Simulation summary

r2SCAN predicts that amorphous Hf59Al36Zr5 oxide (remark: a learned potential made the glass) has a low-frequency dielectric constant of 15.963.
r2SCAN gives Ge31Si26Te21Se22 glass (remark: a learned potential made the glass) a low-frequency dielectric constant of 15.503.
r2SCAN gives Hf0.5Al0.26Zr0.15La0.09O1.09N0.49 glass (remark: a learned potential made the glass) a low-frequency dielectric constant of 20.278.
r2SCAN gives As38Te25Se37 glass (remark: a learned potential made the glass) a low-frequency dielectric constant of 14.749.